Computed values

silver cadmium iodide (Ag2CdI4) (P-42m) by r2SCAN => cell volume per atom 38 Å3/atom
KRb2InF4 (Pm) by PBEsol => E_f -2.4 eV atom⁻¹
SrPdNi4 (P-6m2) by optB86b-vdW => D(E) averaged from about 0.2 eV below to about 0.2 eV above EF 1.157 states/eV per atom, spin polarisation of the electronic states near the Fermi level -46.81 %, maximum site-projected spin moment 0.515 μ_B
CaScCu2Ga2 (P-3m1) by SevenNet-0 (machine-learned potential) => incompressibility 58 GPa
Pd2InF8 (C2/m) by vdW-DF-cx => theoretical VBM–CBM gap 0.0 eV
Ti3MoIr2 (Cmmm), biaxial ε∥ = -1%, (001) plane by HISS => theoretical VBM–CBM gap 0.0 eV
platinum trifluoride (PtF3) (R-3c) by optPBE-vdW => theoretical VBM–CBM gap 0.0 eV
PtTiNb2S8 (P3m1), +1.2% biaxial strain in the (0001) plane by GFN1-xTB (tight binding) (remark: doubtful: it relaxed to a cell whose proportions differ from the given one's by over 8%) => D(E) averaged from about 0.4 eV below to about 0.4 eV above EF 1.053 states/eV per atom, energy difference ΔE with respect to the unstrained lattice 1.578 meV atom⁻¹, mean in-plane normal stress in the tension-positive convention 1.134 GPa